1. triclinic C$_{10}$H$_{8}$Cl$_{2}$Cu$_{2}$N$_{2}$ [P$\bar{1}$]: r2SCAN+rVV10 ΔH$_{f}$ -0.11 eV/atom
2. HfTiNb [P-3m1]: r²SCAN ΔH$_{f}$ 0.06 eV/atom
3. monoclinic NpSc$_{2}$K$_{3}$S$_{6}$ [C2/m]: r²SCAN ΔH$_{f}$ -2.00 eV/atom
4. Cu2FeI4 [I-42m]: r2SCAN+U+rVV10 ΔH$_{f}$ -0.27 eV/atom
5. triclinic Na$_{5}$Ca$_{2}$Fe$_{3}$P$_{6}$O$_{24}$ [P1]: r2SCAN+U ΔH$_{f}$ -2.56 eV/atom
6. monoclinic Y$_{2}$NdCe$_{3}$N$_{6}$ [C2/m]: r²SCAN ΔH$_{f}$ -1.76 eV/atom
7. tetragonal AuNaC$_{2}$ [P4/mmm]: r²SCAN ΔH$_{f}$ 0.19 eV/atom
8. monoclinic Y$_{5}$Sr [Cm]: r²SCAN ΔH$_{f}$ 0.09 eV/atom
9. VAlB4 [Immm]: r²SCAN ΔH$_{f}$ -0.40 eV/atom
10. monoclinic HgK$_{2}$RbF$_{6}$ [P2$_{1}$/c]: r²SCAN ΔH$_{f}$ -2.32 eV/atom
11. rhombohedral Rb₃LiNp₃S₈ [R3̄m]: r2SCAN+rVV10 ΔH$_{f}$ -1.71 eV/atom
12. tetragonal PdIr$_{4}$Y$_{5}$ [P4/mmm]: r²SCAN ΔH$_{f}$ -0.88 eV/atom
13. tetragonal Ca$_{5}$Sr$_{4}$ [I4/mmm]: r²SCAN ΔH$_{f}$ 0.02 eV/atom
14. rhombohedral Fe$_{9}$HfSc$_{2}$ [R$\bar{3}$m]: r²SCAN ΔH$_{f}$ -0.10 eV/atom
15. tetragonal AcLaLi$_{2}$F$_{8}$ [I$\bar{4}$]: r²SCAN ΔH$_{f}$ -4.03 eV/atom
16. Cr3Sb(PO4)4 [Pm]: r2SCAN+U ΔH$_{f}$ -2.29 eV/atom
17. TmAuGe [P63mc]: r²SCAN ΔH$_{f}$ -0.90 eV/atom
18. trigonal CdLaTlCl$_{6}$ [P$\bar{3}$1c]: r2SCAN+rVV10 ΔH$_{f}$ -1.94 eV/atom
19. BaPdN [P42/mmc]: r²SCAN ΔH$_{f}$ -0.54 eV/atom
20. rhombohedral In$_{2}$Mg$_{15}$Ba$_{2}$ [R$\bar{3}$m]: r²SCAN ΔH$_{f}$ -0.13 eV/atom
21. triclinic CuAgI$_{2}$Br$_{6}$ [P$\bar{1}$]: r2SCAN+rVV10 ΔH$_{f}$ -0.21 eV/atom
22. orthorhombic Pt$_{5}$Pd$_{5}$Sr$_{2}$ [Pmmm]: r²SCAN ΔH$_{f}$ -0.54 eV/atom
23. orthorhombic GaNi$_{3}$Y$_{4}$ [Pmm2]: r²SCAN ΔH$_{f}$ -0.44 eV/atom
24. orthorhombic Pb$_{3}$Se$_{2}$S [Immm]: r2SCAN+rVV10 ΔH$_{f}$ -0.66 eV/atom